According to DFT-HSE06, Sr on Hf's site next to interstitial Cu in monoclinic HfO2 (P21/c) (charge 0, spin 1/2, about C1 symmetry) has a total copper spin population of 0.63 electrons, a total hafnium spin population of -0.01 electrons, a total oxygen spin population of 0.38 electrons and a total strontium spin population of 0.00 electrons.